According to r2SCAN+rVV10, tetragonal WSi2 in I4/mmm has a ρ of 9.95 g/cm^3, an energy of cohesion of 6.34 eV/atom and a density of states at the Fermi energy of 0.064 per eV per atom. In the lab, it shows a density of 9.87 g/cm³ (tetragonal, theoretical density). According to r²SCAN, SrPo2Te2 in P4/nmm (no spin) has a ρ of 6.86 g/cm^3, an energy of cohesion of 2.91 eV/atom and a density of states at the Fermi energy of 0.232 per eV per atom. According to r2SCAN+rVV10, Tl4OCl2 in I-42m has a ρ of 7.22 g/cm^3, a formation energy ΔE_cp relative to the most competing phases of 87 meV/atom and an energy of cohesion of 3.02 eV/atom. At the r²SCAN level, ordered Cs₀.₅K₀.₅Au in Fm3̄m shows a ρ of 6.68 g/cm^3, a formation energy ΔE_cp relative to the most competing phases of 51 meV/atom and an energy of cohesion of 2.40 eV/atom. At the r2SCAN+rVV10 level, H₆SiSr in R3̄ shows a ρ of 2.68 g/cm^3, a formation energy ΔE_cp relative to the most competing phases of -37 meV/atom and an energy of cohesion of 2.89 eV/atom. At the r²SCAN level, Ir4CuB2 in Immm shows a ρ of 17.00 g/cm^3, a formation energy ΔE_cp relative to the most competing phases of 60 meV/atom, an energy of cohesion of 6.51 eV/atom and a density of states at the Fermi energy of 0.56 per eV per atom. At the r²SCAN level, FHLi₄Pd₂ in P3̄m1 shows a ρ of 4.97 g/cm^3, a formation energy ΔE_cp relative to the most competing phases of 42 meV/atom, an energy of cohesion of 3.29 eV/atom and a density of states at the Fermi energy of 0.13 per eV per atom. At the r2SCAN+rVV10 level, AuCs₂I₆Sc in P4/mmm shows a ρ of 5.22 g/cm^3 and an energy of cohesion of 3.07 eV/atom. According to r²SCAN, AgLaO₆Ti₂ in Fm3̄m has a ρ of 6.22 g/cm^3, a formation energy ΔE_cp relative to the most competing phases of 64 meV/atom and an energy of cohesion of 6.28 eV/atom. At the r²SCAN level, pretulite (O₄PSc) shows a ρ of 3.69 g/cm^3, a formation energy ΔE_cp relative to the most competing phases of -152 meV/atom and an energy of cohesion of 6.29 eV/atom. Experiment gives it a density of 3.7 g/cm³ (tetragonal). According to r²SCAN, BLuO₃ in R3 has a ρ of 6.33 g/cm^3, a formation energy ΔE_cp relative to the most competing phases of 77 meV/atom and an energy of cohesion of 7.06 eV/atom. As measured, BLuO3 (phase not stated) has a density of 6.9 g/cm³. At the r²SCAN level, NaTc3O9 in P-3m1 shows a ρ of 4.79 g/cm^3, a formation energy ΔE_cp relative to the most competing phases of 66 meV/atom, an energy of cohesion of 5.08 eV/atom and a density of states at the Fermi energy of 0.27 per eV per atom. At the r²SCAN level, COTh₂ in R3̄m shows a ρ of 11.49 g/cm^3, a formation energy ΔE_cp relative to the most competing phases of 19 meV/atom, an energy of cohesion of 7.36 eV/atom and a density of states at the Fermi energy of 0.51 per eV per atom. At the GGA-PBEsol level, BiPtTl in F4̄3m shows a ρ of 13.64 g/cm^3 and a density of states at the Fermi energy of 0.44 per eV per atom. At the r2SCAN+rVV10 level, I₁₂Li₄MnZr₂ in P3̄1m shows a ρ of 4.86 g/cm^3, a formation energy ΔE_cp relative to the most competing phases of 84 meV/atom and an energy of cohesion of 3.16 eV/atom. According to r²SCAN, Cd₂Th in P6/mmm has a ρ of 9.95 g/cm^3, a formation energy ΔE_cp relative to the most competing phases of -36 meV/atom, an energy of cohesion of 2.91 eV/atom and a density of states at the Fermi energy of 0.74 per eV per atom. At the GGA-PBEsol level, H₄InTi₇ in P4/mmm shows a ρ of 5.35 g/cm^3 and a density of states at the Fermi energy of 1.03 per eV per atom. At the r2SCAN+rVV10 level, CaMoO₆Te in P4̄2₁m shows a ρ of 4.71 g/cm^3, a formation energy ΔE_cp relative to the most competing phases of 62 meV/atom and an energy of cohesion of 5.27 eV/atom. At the r²SCAN level, NbRu₂Zn in Fm3̄m shows a ρ of 10.32 g/cm^3, an energy of cohesion of 5.45 eV/atom and a density of states at the Fermi energy of 0.821 per eV per atom. At the r2SCAN+D4 level, AlCl₆CuHg in C2 shows a ρ of 3.65 g/cm^3 and a formation energy ΔE_cp relative to the most competing phases of 46 meV/atom. According to r2SCAN+rVV10, elpasolite Cl₆Cs₂LaNa in Fm3̄m has a ρ of 3.30 g/cm^3, a formation energy ΔE_cp relative to the most competing phases of 17 meV/atom and an energy of cohesion of 3.99 eV/atom. As measured, Cl6Cs2LaNa (elpasolite, Fm-3m) has a density of 3.26 g/cm³ (single crystal, Ce-doped). According to r²SCAN, Ba₂CdRh₃ in R3̄m has a ρ of 8.91 g/cm^3, a formation energy ΔE_cp relative to the most competing phases of 12 meV/atom, an energy of cohesion of 3.81 eV/atom and a density of states at the Fermi energy of 0.48 per eV per atom. At the r²SCAN level, SrRuPdAs2 in I-4m2 shows a ρ of 7.27 g/cm^3, a formation energy ΔE_cp relative to the most competing phases of 99 meV/atom, an energy of cohesion of 4.30 eV/atom and a density of states at the Fermi energy of 0.69 per eV per atom. According to r²SCAN, CaGa₂Ni in Cmcm has a ρ of 5.51 g/cm^3, an energy of cohesion of 3.63 eV/atom and a density of states at the Fermi energy of 0.446 per eV per atom.